TaCuZn2 (space group P4mm) was studied in hybrid DFT (HSE06), where its lowest optical phonon frequency at Γ (imaginary shown as negative) equals 109.1 cm⁻¹.
Ca₂ZnO₃ (space group Immm) (lattice fixed to that of Sr₂ZnO₃) was studied in DFT-PBEsol, where its lowest optical phonon frequency at Γ (imaginary shown as negative) equals -169.0 cm⁻¹.